First-principles data

At the r2SCAN level, the fcc Rh(111) junction with an C areal density of 12.4 × 10¹⁸ m⁻² between the two Rh leads (listed from the bottom up, close-packed rows parallel, the two leads twinned) (remark: an idealized interface; a lower structure may exist) shows an average Bader charge per C atom in the interlayer of -0.59 e and a shortest carbon-rhodium distance of 1.97 Å.

According to r2SCAN, a Ga atom (bonded to 5 O; 3.56 Å from the defect) at an O vacancy holding one H (charge +1; as H on metal; the missing O was bonded to 1 In and 2 Ga; nearest metals Ga at 1.8 Å, In at 2.2 Å, Ga at 2.9 Å, Ga at 3.4 Å and Ga at 3.6 Å) in a-InGaZnO (In:Ga:Zn = 2:3:1) (remark: such values missed their lab check; a learned potential made the glass; includes a lasting rearrangement of the glass) has a ⁷¹Ga C_Q of 10.6 MHz and an asymmetry ηQ of the quadrupole coupling tensor of 0.28.

According to optB88-vdW on rev-vdW-DF2 geometries, an ordered monolayer of the thiol C8H18S (R-SH → RS* + H*, R = octyl, H* on a surface anion) on pristine (111) face of Cu2O (3.23 molecules per nm², 1 per cell) (remark: this kind of calculation missed its lab check; such changes were mostly too negative; a non-stoichiometric surface may be more stable; includes a rearrangement of the surface) has a ΔΦ (vacuum level shift, no band bending) of -1.30 eV.

At the r2SCAN+rVV10 level, the reaction Ga-O + H2 → Ga-H + H-O of one molecule with one Ga-O bond in a-InGaZnO4 (at one 2.11 Å bond picked as typical, with the attacked Ga bonded to 5 O, and the leaving O to 1 Zn, 2 In and 1 Ga at angles of 98°, 110° and 139° to the bond, with the molecule beside it, before it reacts) (remark: a learned potential made the glass) shows a Bader charge on the attacked Ga atom of 1.95 e, a leaving O Bader charge of -1.28 e, a Bader charge of the molecule's attacking hydrogen of 0.02 e and a Bader charge q(H) of the transferred atom of -0.04 e.

At the r2SCAN level, In-doped wurtzite GaN with In on 16.7% of cation sites (stress-free, one quasi-random Ga40In8N48 cell, uniform polarization reversal through the layered hexagonal structure) (remark: the same calculation in r2SCAN+rVV10 missed its lab check; real films switch at far lower fields) shows an ideal coercive field from the steepest point of the switching energy profile, forward of 36.7 MV/cm and a homogeneous-switching coercive field from the path's steepest slope, backward of 36.6 MV/cm.

At the HSE06 level, a Fe-on-Hf substitution in monoclinic HfO2 (charge +1, spin 5/2, about C1 symmetry, nucleus: O with 1 Fe at 2.05 Å and 3 Hf at 2.10 to 2.22 Å, 2.05 Å from the atom with the most spin) shows a ¹⁷O principal hyperfine coupling constant (smallest in magnitude) of -9.97 MHz, an intermediate-magnitude principal value of the ¹⁷O hyperfine tensor of -10.2 MHz, a ¹⁷O A-tensor eigenvalue of largest magnitude of -20.7 MHz and an A_iso^core(¹⁷O) of 3.17 MHz.

At the HSE06 on r2SCAN+rVV10 geometries level, polar orthorhombic (Pca21) HfO2 with Ti on 12.5% of the cation sites (stress-free, one quasi-random Hf28Ti4O64 cell, uniform polarization reversal with the polar and spacer layers swapping roles) (remark: not checked against measurements; may be too low, as this method's own top may lie elsewhere) shows a ferroelectric switching energy barrier of 8.0 meV per formula unit.

At the HSE06 on r2SCAN geometries level, an In atom (bonded to 5 O; 3.75 Å from the defect) at interstitial H (charge -1; as a hydroxyl; nearest metals Zn at 2.3 Å, Zn at 2.6 Å, Zn at 2.6 Å, Zn at 2.6 Å and Zn at 2.7 Å) in amorphous In-Zn oxide (In:Zn = 1:2) (remark: such values missed their lab check, which had only other elements; a learned potential made the glass; it may ionize in a larger cell; metals trap two of the electrons, and in HSE06 such forms are almost never as stable as charge +1) shows a quadrupole coupling constant C_Q of ¹¹⁵In of -224 MHz.

At the harmonic transition-state theory on rev-vdW-DF2 level, *Al(CH3)3Cl → *Al(CH3)3 + *Cl over Mo(111) (remark: this method missed its lab check on barriers; no saddle, as the path falls straight to the products) shows a log10(k1/s⁻¹), forward step, T = 200 °C of 11.1, a log10(k1/s⁻¹), forward step, T = 300 °C of 11.2, a log10(k1/s⁻¹), forward step, T = 400 °C of 11.4 and a log10 of the reverse rate constant in s⁻¹ at 300 °C, per site at unit coverages of -2.4.

At the ωB97M-V/SMD//B3LYP-D4 level, the first transition state in the aqueous cleavage of the Si-Si bond of Si(SiH3)F2-SiH3 (a cluster model of silicon) by HF (2 further explicit waters, etchant at 1 mol/L, associative path; at this point: Si-F forms and H transfer) shows a Wiberg bond order (WBO) of the silicon–silicon bond to the leaving group of 0.94, an IAO net charge q(Si) of the central atom of 1.15 e, a q_IAO(leaving Si) of 0.37 e and a bond order (Wiberg) of the nascent Si–F bond of 0.18.

According to r2SCAN, a Sb-on-Mg substitution in MgO has a Q_Bader(Sb), q = +3 of 3.04 e, a Q_Bader(Sb), q = +1 of 1.87 e, a Q_Bader(Sb), q = 0 of 1.21 e and a Q_Bader(Sb), q = -1 of 0.55 e.

At the rev-vdW-DF2//r2SCAN+rVV10 level, the reaction ZnCl2* → Zn vacancy + ZnCl2(g) at a top Zn atom (originally bonded to 5 F) on (110) ZnF2 surface (1.65 nm² cell) (remark: not checked against measurements; a state may be metastable) shows an E_des of the etch product of 2.43 eV.

According to r2SCAN, polar orthorhombic (Pca21) Hf0.5Zr0.5O2 with Gd on 12.5% of the cation sites and compensating vacancies on 3.12% of the O sites ((111) film at +2% biaxial strain, one quasi-random Hf14Zr14Gd4O62 cell, single domain, axis 1 the long one and 3 along the polarization as counted from fluorite) (remark: not checked against measurements; the polar phase is strongly distorted; functionals disagree widely) has a piezoelectric modulus e33 of -0.58 C m⁻².

At the a collision-limit estimate on r2SCAN-D4//PBE0-D3(BJ) level, the gas-phase reaction SnH2Cl2 → SnHCl2 + H (remark: not checked against measurements) shows a log10(k∞,max/s⁻¹) at 200 °C of -14.4, a log10(k∞,max/s⁻¹) at 300 °C of -9.0 and a log10(k∞,max/s⁻¹) at 400 °C of -5.1.

According to transition-state theory with Eckart tunneling on PW6B95-D3(BJ)//ωB97X-D3(BJ), TiF4 + Si2H6 → Ti(SiH3)F3 + SiH3F (silylation, gas phase) (remark: not checked against measurements) has a log₁₀ of the rate coefficient in cm³ molecule⁻¹ s⁻¹ at 100 °C in the high-pressure limit of -34.0, a log₁₀ of the rate coefficient in cm³ molecule⁻¹ s⁻¹ at 200 °C in the high-pressure limit of -29.7, a log₁₀ of the rate coefficient in cm³ molecule⁻¹ s⁻¹ at 300 °C in the high-pressure limit of -26.9 and a log₁₀ of the rate coefficient in cm³ molecule⁻¹ s⁻¹ at 400 °C in the high-pressure limit of -24.9.

At the PBEsol level, a vacant Ca site in CaSi2 (space group R-3m) (remark: the same calculation in r2SCAN missed its lab check on diffusion in compounds; a lower path may exist) shows an Em along c of 5.21 eV and an activation energy for diffusion along c (formation + migration), stoichiometric crystal at 300 °C of 6.24 eV.